DFT (r2SCAN) predicts that SrAu3Ag2 in P6/mmm has an electronic DOS in a window of about ±0.4 eV centered on the Fermi energy of 0.369 states/eV per atom.
DFT (r2SCAN) gives Ag5In4 in P-1, triclinic an electronic DOS in a window of about ±0.4 eV centered on the Fermi energy of 0.318 states/eV per atom.
HSEsol predicts that In3AlN2As2 in Pm has an electronic DOS in a window of about ±0.4 eV centered on the Fermi energy of 0.065 states/eV per atom.
hybrid DFT (HSE06) predicts that Sc4PdAg3 in P4/mmm has an electronic DOS in a window of about ±0.4 eV centered on the Fermi energy of 0.598 states/eV per atom.